We ran LDA on the bilayer with ZrSe$_{2}$ below and ZrSSe above, AbC BaC stacking, ZrSSe layered S-Zr-Se from the bottom (sites lettered from the bottom, anions in capitals, strained to a common lattice) (remark: not checked against measurements; rough, as the gap is nearly or fully closed) and found that its calculated electronic band gap is 0.14 eV.
When rock salt Al0.67Sc0.33N with Ca on 2.08% of the cation sites and Si on 2.08% of the cation sites (stress-free, one quasi-random Al30Sc16SiCaN48 cell) is calculated with HSE06 on r2SCAN+rVV10 geometries (remark: this method missed its lab check), the calculated electronic band gap (counting any defect levels) is 2.39 eV.
When wurtzite ZnO doped with Y (12.5% of cation sites), charge-compensated by cation vacancies (6.25% of cation sites) (stress-free, one quasi-random Zn39Y6O48 cell, uniform polarization reversal through the layered hexagonal structure) is calculated with HSE06 on r2SCAN+rVV10 geometries (remark: includes an atom's hop to another site), the calculated electronic band gap (at the transition state) is 2.82 eV.
When Ge-substituted Hf$_{0.25}$Zr$_{0.75}$O$_{2}$ with the tetragonal P42/nmc structure and an Ge cation fraction of 3.12% (stress-free, one quasi-random Zr24Hf7GeO64 cell) is calculated with HSE06 on r2SCAN+rVV10 geometries (remark: not checked against measurements), the calculated electronic band gap (counting any defect levels) is 5.82 eV.
When perovskite-phase SrZrO$_{3}$ with 1 yttrium and 1 niobium co-substituted for zirconium in every 8 formula units (lowest arrangement found, stress-free, space group P-1) is calculated with DD-PBE0 on r2SCAN+rVV10 geometries (remark: not checked against measurements), the calculated electronic band gap is 4.80 eV.
We ran r2SCAN+rVV10 on NaCl-type GaN with 4.17% Be and 4.17% Ge substitution on the cation sublattice (stress-free, one quasi-random Ga44Be2Ge2N48 cell) (remark: the same calculation in HSE06 missed its lab check) and found that its calculated electronic band gap (counting any defect levels) is 1.14 eV.
When wurtzite AlN with Be on 16.7% of the cation sites and Si on 16.7% of the cation sites (stress-free, one quasi-random Al32Be8Si8N48 cell, lowest unconstrained path found for polarization reversal in 48 formula units) is calculated with HSE06 on r2SCAN+rVV10 geometries, the calculated electronic band gap (at the transition state) is 4.85 eV.
When magnesium-doped ZrO$_{2}$ in the polar Pca2_1 phase, Mg on 6.25% of cation sites with compensating V_O on 3.12% of O sites (clamped to the polar phase's (001) plane at 0% biaxial strain, in its own lowest orientation, one quasi-random Zr30Mg2O62 cell) is calculated with HSE06 on r2SCAN+rVV10 geometries (remark: not checked against measurements; the best-oriented polar phase is strongly distorted), the calculated electronic band gap (counting any defect levels) is 5.39 eV.
When 2D α-In$_{2}$Se$_{3}$-like AlGaSeTe$_{2}$ with the bottom-to-top atomic sequence Te-Al-Se-Ga-Te (the polar form is the one with its fourfold metal below, in the reversed form with its fourfold metal above, on the polar form's lattice) is calculated with LDA (remark: not checked against measurements; the polar form is unstable), the calculated electronic band gap is 0.65 eV.
When zinc blende BeO (stress-free) is calculated with LDA (remark: the same calculation in HSE06 missed its lab check), the calculated electronic band gap is 6.74 eV.
We ran r²SCAN on antipolar orthorhombic Pbca Hf$_{0.5}$Zr$_{0.5}$O$_{2}$ with a praseodymium cation fraction of 6.25% and a compensating oxygen-vacancy concentration of 1.56% of O sites (stress-free, one quasi-random Hf15Zr15Pr2O63 cell) (remark: not checked against measurements; 4f levels left out) and found that its calculated electronic band gap (counting any defect levels) is 4.06 eV.
When a bilayer of GaSe-type GaInTe2 (Te-Ga-In-Te from the bottom) on GaSe-type GaInTe2 (Te-In-Ga-Te from the bottom) in AbbA BaaB stacking (sites lettered from the bottom, anions in capitals) is calculated with r2SCAN+rVV10 (remark: not checked against measurements), the calculated electronic band gap is 1.10 eV.
When antipolar orthorhombic (Pbca) Hf0.5Zr0.5O2 with Be on 3.12% of the cation sites and compensating vacancies on 1.56% of the O sites (clamped to the polar phase's (111) plane at +2% biaxial strain, in its own lowest orientation, one quasi-random Zr16Hf15BeO63 cell) is calculated with r2SCAN+rVV10 (remark: not checked against measurements), the calculated electronic band gap (counting any defect levels) is 4.31 eV.
When zinc blende GaN with Be on 12.5% of the cation sites and Si on 12.5% of the cation sites (stress-free, one quasi-random Ga36Be6Si6N48 cell) is calculated with HSE06 on r2SCAN+rVV10 geometries (remark: this method missed its lab check), the calculated electronic band gap (counting any defect levels) is 3.55 eV.
We ran HSE on monoclinic (P21/c) Hf0.5Zr0.5O2 with Sr on 3.12% of the cation sites and W on 3.12% of the cation sites (stress-free, one quasi-random Hf15Zr15SrWO64 cell) (remark: not checked against measurements) and found that its calculated electronic band gap (counting any defect levels) is 3.83 eV.
We ran HSE06 on r2SCAN+rVV10 geometries on planar-constrained hexagonal h-AlN with 25% of the cations replaced by Ca and 25% by Sn (stress-free, one quasi-random Al24Ca12Sn12N48 cell) (remark: this method missed its lab check) and found that its calculated electronic band gap (counting any defect levels) is 1.49 eV.
We ran DD-PBE0 on r2SCAN+rVV10 geometries on Ba-deficient perovskite BaTiO$_{3}$ with 1 Ba-site vacancy and 2 Ba-site Nd per 8 f.u. (lowest arrangement found, stress-free, space group P4mm) (remark: not checked against measurements; 4f levels left out) and found that its calculated electronic band gap is 3.42 eV.
When Tm-doped m-Hf$_{0.5}$Zr$_{0.5}$O$_{2}$ (P21/c), 12.5 cat% Tm, with 3.12% compensating O vacancies (stress-free, one quasi-random Hf14Zr14Tm4O62 cell) is calculated with GGA-PBEsol (remark: not checked against measurements; 4f levels left out), the calculated electronic band gap (counting any defect levels) is 3.56 eV.
We ran HSE06 on r2SCAN+rVV10 geometries on yttrium-doped HfO$_{2}$ in the polar Pca2_1 phase, Y on 6.25% of cation sites with compensating V_O on 1.56% of O sites ((111) film at +2% biaxial strain, one quasi-random Hf30Y2O63 cell, uniform polarization reversal with oxygen crossing the cation planes, through Pbcm) and found that its calculated electronic band gap (at the transition state) is 4.93 eV.
We ran HSE on cation-codoped polar orthorhombic HfO$_{2}$ containing Mg (3.12% of cation sites) and Nb (6.25% of cation sites) (stress-free, one quasi-random Hf29Nb2MgO64 cell) (remark: not checked against measurements) and found that its calculated electronic band gap (counting any defect levels) is 4.73 eV.
When rock salt AlN with Li on 12.5% of the cation sites and V on 12.5% of the cation sites (stress-free, one quasi-random Al36Li6V6N48 cell) is calculated with GGA-PBEsol (remark: the same calculation in HSE06 missed its lab check), the calculated electronic band gap (counting any defect levels) is 0.41 eV.
When Sc-doped m-Hf$_{0.25}$Zr$_{0.75}$O$_{2}$ (P21/c), 12.5 cat% Sc, with 3.12% compensating O vacancies (stress-free, one quasi-random Zr21Hf7Sc4O62 cell) is calculated with HSE06 on r2SCAN+rVV10 geometries (remark: not checked against measurements), the calculated electronic band gap (counting any defect levels) is 5.01 eV.
We ran r2SCAN+rVV10 on rock-salt Zn$_{0.67}$Mg$_{0.33}$O with 2.08% Si substitution and 2.08% compensating cation vacancies (both per cation site) (stress-free, one quasi-random Zn30Mg16SiO48 cell) (remark: the same calculation in HSE06 missed its lab check) and found that its calculated electronic band gap (counting any defect levels) is 2.33 eV.
We ran HSE06 on r2SCAN+rVV10 geometries on lutetium-doped ZrO$_{2}$ in the polar Pca2_1 phase, Lu on 6.25% of cation sites with compensating V_O on 1.56% of O sites ((111) film at -2% biaxial strain, one quasi-random Zr30Lu2O63 cell, uniform polarization reversal with the polar and spacer layers swapping roles) and found that its calculated electronic band gap (at the transition state) is 5.13 eV.